Computed values

When a Pt atom (in C9H15Pt; bonded to 8 C) of the adsorbed product of the step Pt(MeCp)Me3 → C9H15Pt* + H* (Pt(MeCp)Me3 dissociates at a C-H bond of the ring's methyl) on clean (111) surface of iridium (coverage 0.98 × 10¹⁴ cm⁻²) is calculated with PBEsol ΔSCF on r²SCAN+rVV10 geometries (remark: not checked against measurements; the product may have lower forms; a charge-transfer final state, so the main line may lie higher; less sure for a transition metal in a compound), the core-level Pt 4f7/2 binding-energy shift (relative to Pt bonded to 8 C in gaseous Pt(MeCp)Me3, after adding the adsorbate-free surface's work function) is -0.08 eV.
When Al(CH3)3I(ads) on Al3Ta(110) with Al termination is calculated with optB88-vdW//rev-vdW-DF2 (remark: the same calculation in rev-vdW-DF2 missed its lab check), the formation energy (against Al(s), CH4(g), HI(g) and H2(g)) is -0.77 eV.
When the aqueous oxidation of the Si-C bond of Si(OH)3-CH2SiH3 (a cluster model of SiC or SiCO) by H2O2 with F⁻ (1 mol dm⁻³ preassociated etchant, 3 further water molecules treated explicitly, oxidation in more than one elementary step) is calculated with PBE0-D3(BJ)/SMD//B3LYP-D4 (remark: this method missed its lab check), the Gibbs energy of the reactant complex relative to the separated reactants (25 °C) is -3.4 kJ/mol, the Gibbs energy of the intermediate relative to the separated reactants (adduct, 25 °C) is 69.2 kJ/mol, the Gibbs energy of the second transition state relative to the separated reactants (C-O forms, Si-C breaks, O-O breaks and H transfer, 25 °C) is 144.2 kJ/mol and the Gibbs energy of the product complex relative to the separated reactants (25 °C) is -300.7 kJ/mol.
We ran B2GP-PLYP-D3(BJ)//ωB97X-D3(BJ) on dissociative electron capture by gaseous HfBr4 to give HfBr3⁻ and atomic bromine (remark: not checked against measurements) and found that its thermochemical threshold energy at 0 K is 3.27 eV.
When an O atom (bonded to 3 In and 1 Zn; 2.77 Å from the defect) at an O vacancy holding one H (charge -1; as H on metal; the missing O was bonded to 3 In; nearest metals In at 1.8 Å, In at 2.0 Å, In at 2.5 Å, Zn at 2.6 Å and In at 3.6 Å) in amorphous In-Ga-Zn-O (In:Ga:Zn = 3:1:1) is calculated with r2SCAN (remark: such values missed their lab check; a learned potential made the glass; metals trap two of the electrons, and in HSE06 such forms are almost never as stable as charge +1), the quadrupole coupling C_Q of ¹⁷O is 2.40 MHz and the field-gradient asymmetry η is 0.32.
We ran one-shot HSE06 on r²SCAN+rVV10 orbitals and geometries on a free-standing (001) film of 10 cation layers cut from rutile (P42/mnm) TiO2 (2×2 cell, with 4 × (O replaced by NH) on each face per 84 Å² cell) (remark: not checked against measurements; sensitive to the arrangement of H; the k-mesh can miss a band edge) and found that its ionisation energy (mean of both faces) is 6.11 eV.
When a P dopant on a Zn site in zincite (zinc(II) oxide) (+3 charge state, excluding phonon scattering by free carriers, isotropic average) is calculated with r²SCAN + T-matrix and Boltzmann transport (remark: this method missed its lab check on dopants that give free carriers; the defect's scattering is probably a little low), the threshold defect concentration (lowering the lattice thermal conductivity at 300 K by 10%) is 5.5e+18 cm⁻³ and the threshold defect concentration (lowering the lattice thermal conductivity at 300 K by 50%) is 8.9e+19 cm⁻³.
We ran PBEsol on rescaled r²SCAN geometries on H bound to the W vacancy in tungsten semicarbide (P-31m, trigonal) (H neighboring 3 W and 1 C, vacancy creation included, reference states: H2(g) for added H, elemental tungsten for removed W) (remark: not checked against measurements) and found that its solution energy (without zero-point energy) is 1.63 eV and its solution energy (with zero-point energy from r2SCAN) is 1.69 eV.
We ran transition-state theory on HSE06-D3(BJ)//r²SCAN+rVV10 on the etch step (*O)2HfF2 + HCl(g) → (*O)HfClF2···*OH (HCl adding across the Hf-O back bond; once the site has reacted with 1 HF; Hf in place of the reacting Si atom; the site also has a dative bond to *OH) on (101)-oriented α-cristobalite SiO2 with 4.9 single surface silanol groups per square nanometer (lateral cell size: 1.63 nm²) (remark: r2SCAN+rVV10 missed its lab check on barriers) and found that its log10 of the rate of crossing the barrier in s⁻¹ (from the gas at 1 Torr, per free site, 250 °C) is 4.3, its log10 of the rate of crossing the barrier in s⁻¹ (from the gas at 1 Torr, per free site, 600 °C) is 3.7, its log10 of the rate constant of crossing the barrier in s⁻¹ (from the adsorbed state, 25 °C) is 10.0, its log10 of the rate constant of crossing the barrier in s⁻¹ (from the adsorbed state, 250 °C) is 11.0 and its log10 of the rate constant of crossing the barrier in s⁻¹ (from the adsorbed state, 600 °C) is 11.6.
When a Ru dopant on a Hf site in baddeleyite-type hafnium dioxide (M_tot = 2 μ_B at q = +2, M_tot = 3 μ_B at q = +1) is calculated with r2SCAN (remark: a lower electronic state was found; from an extrapolated curve; such values missed their lab check), the relaxation energy (charge +2, from the geometry of charge +1) is 1.08 eV and the Huang Rhys factor (charge +2, from the geometry of charge +1) is 31.
We ran ωB97X-D3(BJ) on gaseous Zr(CF3)(OMe)3 (name: trimethoxo(trifluoromethyl)zirconium) and found that its zero-point energy is 3.752 eV.
When aqueous-phase [ZrF2(OH)2(H2O)2] (octahedrally coordinated, singlet spin state) is calculated with B3LYP-D4/C-PCM with 12 explicit outer waters, the mean bond length from Zr to F is 2.016 Å, the mean bond length from Zr to hydroxide is 2.016 Å, the mean bond length from Zr to water is 2.288 Å, the number of hydrogen bonds donated to the outer waters is 6 and the number of hydrogen bonds accepted from the outer waters is 3.
When the gas-phase reaction SiI2(CH3)2 → SiI2CH3 + CH3 is calculated with a collision-limit estimate on ωB97M-V//PBE0-D3(BJ) with Lindemann falloff (remark: not checked against measurements), the log10 of an upper bound on the rate constant in s⁻¹ (300 °C, in 100 Pa of N2) is -15.4.
We ran CCSD(T)//ωB97X-D3(BJ) on the gas-phase dissociative electron attachment e⁻ + SiF2(NMe2) → SiF2⁻ + NMe2 (remark: not checked against measurements) and found that its thermochemical threshold energy at 0 K is 1.81 eV.
When a Si interstitial in zinc-blende Si0.5Ge0.5 (an ordered alloy, charge -1, spin 1/2, about C1 symmetry, nucleus: Si with 1 Si at 2.37 Å and 3 Ge at 2.41 to 2.42 Å, 2.92 Å from the atom with the most spin) is calculated with DD-PBE0 on HSE06 geometries (remark: the state is in doubt; probably depends on the cell's size; the isotropic part lacks core polarization), the isotropic ²⁹Si hyperfine coupling a is -116 MHz and the axial ²⁹Si hyperfine coupling b (A∥ = a + 2b) is -2.44 MHz.
When gaseous Hf(CH2SiMe3)Cl3 (name: trichloro(trimethylsilylmethyl)hafnium) is calculated with ωB97M-V without VV10//ωB97X-D3(BJ) (remark: not checked against measurements), the mean static electronic polarizability is 23.0 Å³.